Computed values

Calculations on monoclinic Ca4BiBr5 (No. 12) with r2SCAN+rVV10 yield a mass fraction released as Br in the first step of 52.0 %. With r2SCAN+rVV10, we obtain for monoclinic Ba4BiBr5 (No. 10) a mass fraction released as Br in the first step of 32.2 %.